{"compound": "Ta2CoB3", "space_group": "P6/mmm", "method": "DFT (r2SCAN)", "misfit strain for the best symmetry-preserving match to ZnO(0001) [%]": 1.6, "minimal coincident interface area (MCIA) with ZnO(0001) at 2% tolerance [Å²]": 36, "ε_misfit for the best simple lattice match to ZnO(0001) without symmetry breaking [%]": 1.6, "lattice mismatch strain with the ZnO(0001) substrate at the best simple match [%]": 1.6}
{"compound": "Re2Si", "space_group": "P-62m", "method": "DFT (r2SCAN)", "misfit strain for the best symmetry-preserving match to ZnO(0001) [%]": 6.3, "minimal coincident interface area (MCIA) with ZnO(0001) at 2% tolerance [Å²]": 190, "ε_misfit for the best simple lattice match to ZnO(0001) without symmetry breaking [%]": 6.3, "lattice mismatch strain with the ZnO(0001) substrate at the best simple match [%]": 6.3}
{"compound": "CoRu7", "space_group": "P-6m2", "method": "DFT (r2SCAN)", "misfit strain for the best symmetry-preserving match to ZnO(0001) [%]": 4.4, "minimal coincident interface area (MCIA) with ZnO(0001) at 2% tolerance [Å²]": 172, "ε_misfit for the best simple lattice match to ZnO(0001) without symmetry breaking [%]": 4.4, "lattice mismatch strain with the ZnO(0001) substrate at the best simple match [%]": 4.4}